Simulation summary

Formula & System & Functional & Remark & Result \\
\hline
Cl at the (10-12)[1-210] symmetric tilt grain boundary in hcp Ru & one solute atom per 0.69 nm² & RPBE & only its sign in r2SCAN was checked against measurements & Rice-Wang change in the work of separation per solute atom (negative if embrittling) (solute at its most stable site on either fracture surface) -5.30 eV \\
Cl segregated at the Σ3 (111)[1$\bar{1}$0] symmetric tilt grain boundary in fcc Ir & 1 solute atom per 0.77 nm² & RPBE & only its sign in r2SCAN was checked against measurements & Rice-Wang change in the work of separation per solute atom (negative if embrittling) (solute left where the cleavage finds it) -4.56 eV \\